Calculated properties

With HSE06 on r2SCAN geometries, we obtain for an In atom (neighbours O at 2.12, 2.13, 2.13, 2.16 and 2.18 Å; nearest metal Zn at 3.13 Å; 4.85 Å from the defect) at an O vacancy (charge +1; the missing O was bonded to 3 In and 1 Zn; nearest metals Zn at 1.9 Å, In at 2.1 Å, In at 2.6 Å, In at 2.6 Å and In at 3.2 Å) in amorphous In-Ga-Zn-O (In:Ga:Zn = 2:1:3) (remark: not checked against measurements; a learned potential made the glass; it may ionize in a larger cell; this method's Ga and In couplings were 30 to 70% too small in two measured radicals; the isotropic part lacks core polarization; this form is never the stable one in HSE06) a ¹¹⁵In isotropic hyperfine coupling constant of 68.3 MHz, a smallest-magnitude principal value of the ¹¹⁵In hyperfine tensor of 65.7 MHz, a ¹¹⁵In hyperfine coupling tensor principal component (intermediate in magnitude) of 66.0 MHz and a ¹¹⁵In hyperfine coupling tensor principal component (largest in magnitude) of 73.4 MHz.

With HSE06 on r2SCAN geometries, we obtain for an In atom (neighbours O at 2.04, 2.05, 2.15 and 2.15 Å; nearest metal In at 2.86 Å; 4.06 Å from the defect) at an O vacancy (charge +1; the missing O was bonded to 2 In and 2 Zn; nearest metals Zn at 2.1 Å, Zn at 2.2 Å, In at 2.3 Å, In at 2.6 Å and Zn at 3.3 Å) in amorphous In-Zn oxide (In:Zn = 1:2) (remark: not checked against measurements; a learned potential made the glass; it may ionize in a larger cell; this method's Ga and In couplings were 30 to 70% too small in two measured radicals; the isotropic part lacks core polarization; this form is never the stable one in HSE06) a ¹¹⁵In isotropic hyperfine coupling constant of 1306 MHz, a smallest-magnitude principal value of the ¹¹⁵In hyperfine tensor of 1258 MHz, a ¹¹⁵In hyperfine coupling tensor principal component (intermediate in magnitude) of 1267 MHz and a ¹¹⁵In hyperfine coupling tensor principal component (largest in magnitude) of 1393 MHz.

With LAK on r2SCAN geometries, we obtain for an In atom (neighbours O at 2.10, 2.11, 2.11, 2.15 and 2.23 Å; nearest metal Zn at 3.03 Å; 5.03 Å from the defect) at an O vacancy (charge +1; the missing O was bonded to 3 In and 1 Ga; nearest metals In at 1.8 Å, Ga at 2.0 Å, In at 2.5 Å, In at 2.6 Å and Zn at 3.2 Å) in low-density a-InGaZnO₄ model with ρ = 5.53 g·cm⁻³ (remark: not checked against measurements; a learned potential made the glass; the isotropic part lacks core polarization; this form is never the stable one in HSE06) a ¹¹⁵In isotropic hyperfine coupling constant of 136 MHz, a smallest-magnitude principal value of the ¹¹⁵In hyperfine tensor of 132 MHz, a ¹¹⁵In hyperfine coupling tensor principal component (intermediate in magnitude) of 132 MHz and a ¹¹⁵In hyperfine coupling tensor principal component (largest in magnitude) of 143 MHz.

With r2SCAN, we obtain for an In atom (neighbours O at 2.05, 2.13, 2.13, 2.19 and 2.22 Å; nearest metal In at 3.06 Å; 4.76 Å from the defect) at an O vacancy (charge +1; the missing O was bonded to 1 In and 2 Ga; nearest metals In at 2.1 Å, Ga at 2.2 Å, Ga at 2.4 Å, Ga at 3.2 Å and In at 3.8 Å) in amorphous In-Ga-Zn-O (In:Ga:Zn = 3:2:1) (remark: not checked against measurements; a learned potential made the glass; this method's Ga and In couplings were 30 to 70% too small in two measured radicals; the isotropic part lacks core polarization; this form is never the stable one in HSE06) a ¹¹⁵In isotropic hyperfine coupling constant of 50.9 MHz, a smallest-magnitude principal value of the ¹¹⁵In hyperfine tensor of 49.5 MHz, a ¹¹⁵In hyperfine coupling tensor principal component (intermediate in magnitude) of 49.8 MHz and a ¹¹⁵In hyperfine coupling tensor principal component (largest in magnitude) of 53.6 MHz.

With HSE06 on r2SCAN geometries, we obtain for an In atom (neighbours O at 2.05, 2.16, 2.18, 2.29 and 2.38 Å; nearest metal Zn at 3.13 Å; 2.13 Å from the defect) at an O vacancy (charge +1; the missing O was bonded to 4 In; nearest metals In at 1.9 Å, In at 2.1 Å, In at 2.1 Å, In at 2.5 Å and Zn at 3.2 Å) in amorphous In-Ga-Zn-O (In:Ga:Zn = 5:1:3) (remark: not checked against measurements; a learned potential made the glass; the structure isn't a minimum in HSE06; it may ionize in a larger cell; this method's Ga and In couplings were 30 to 70% too small in two measured radicals; the isotropic part lacks core polarization; this form is never the stable one in HSE06) a ¹¹⁵In isotropic hyperfine coupling constant of 1007 MHz, a smallest-magnitude principal value of the ¹¹⁵In hyperfine tensor of 979 MHz, a ¹¹⁵In hyperfine coupling tensor principal component (intermediate in magnitude) of 981 MHz and a ¹¹⁵In hyperfine coupling tensor principal component (largest in magnitude) of 1061 MHz.

Calculations on an In atom (neighbours O at 2.05, 2.14, 2.16, 2.16 and 2.26 Å; nearest metal Ga at 2.97 Å; 2.91 Å from the defect) at interstitial H (charge 0; as H on metal; nearest metals Ga at 1.7 Å, Ga at 2.7 Å, In at 2.9 Å, Ga at 3.0 Å and Ga at 3.1 Å) in amorphous In-Ga-Zn-O (In:Ga:Zn = 1:2:1) with r2SCAN (remark: a learned potential made the glass; this method's Ga and In couplings were 30 to 70% too small in two measured radicals; the isotropic part lacks core polarization; this form is never the stable one in HSE06) yield a ¹¹⁵In isotropic hyperfine coupling constant of -26.7 MHz, a smallest-magnitude principal value of the ¹¹⁵In hyperfine tensor of -25.8 MHz, a ¹¹⁵In hyperfine coupling tensor principal component (intermediate in magnitude) of -27.0 MHz and a ¹¹⁵In hyperfine coupling tensor principal component (largest in magnitude) of -27.4 MHz.

With HSE06 on r2SCAN geometries, we obtain for an In atom (neighbours O at 2.09, 2.21, 2.25, 2.33 and 2.35 Å; nearest metal Ga at 3.15 Å; 2.07 Å from the defect) with the most spin in its sphere at an O vacancy (charge +1; the missing O was bonded to 3 In; nearest metals In at 2.0 Å, In at 2.1 Å, In at 2.5 Å, Ga at 3.4 Å and In at 3.4 Å) in amorphous In-Ga-O with In:Ga = 1:1 (remark: not checked against measurements; a learned potential made the glass; this method's Ga and In couplings were 30 to 70% too small in two measured radicals; the isotropic part lacks core polarization; this form is never the stable one in HSE06) a ¹¹⁵In isotropic hyperfine coupling constant of 4150 MHz, a smallest-magnitude principal value of the ¹¹⁵In hyperfine tensor of 4060 MHz, a ¹¹⁵In hyperfine coupling tensor principal component (intermediate in magnitude) of 4061 MHz and a ¹¹⁵In hyperfine coupling tensor principal component (largest in magnitude) of 4329 MHz.

With HSE06 on r2SCAN geometries, we obtain for an In atom (neighbours O at 2.10, 2.13, 2.13, 2.16 and 2.27 Å; nearest metal Ga at 3.26 Å; 5.17 Å from the defect) at an O vacancy (charge +1; the missing O was bonded to 1 Ga and 2 Zn; nearest metals Zn at 1.6 Å, Ga at 2.0 Å, Zn at 2.2 Å, Ga at 3.2 Å and In at 3.6 Å) in amorphous In-Ga-Zn-O (In:Ga:Zn = 1:4:1) (remark: not checked against measurements; a learned potential made the glass; this method's Ga and In couplings were 30 to 70% too small in two measured radicals; the isotropic part lacks core polarization; this form is never the stable one in HSE06) a ¹¹⁵In isotropic hyperfine coupling constant of 67.2 MHz, a smallest-magnitude principal value of the ¹¹⁵In hyperfine tensor of 64.1 MHz, a ¹¹⁵In hyperfine coupling tensor principal component (intermediate in magnitude) of 64.4 MHz and a ¹¹⁵In hyperfine coupling tensor principal component (largest in magnitude) of 73.0 MHz.